Calculated properties

HSE06 predicts that tetragonal ordered Cd0.2Mg0.8O (I4/mmm, tetragonal) has a theoretical band gap of 2.97 eV.
r2SCAN gives tetragonal PdNiHf8 (P4/mmm, tetragonal) (uniaxial [110] strain of -2%) a theoretical band gap of 0.00 eV.